Simulation summary

| Formula | Space group | Method | Result |
|---|---|---|---|
| ScGe₂NbO₆ | Amm2 | MACE-MPA-0 (machine-learned potential) | G_VRH 24.02 GPa; aggregate Young's modulus Y (VRH) 65.23 GPa |
| Ba2TiTaO6 | P4/mmm | MACE-MPA-0 (machine-learned potential) | G_VRH 86.66 GPa; aggregate Young's modulus Y (VRH) 216.9 GPa; elastic stiffness constant C11 292.1 GPa; elastic stiffness constant C12 99.23 GPa; elastic stiffness constant C13 87.55 GPa; elastic stiffness constant C33 200.1 GPa |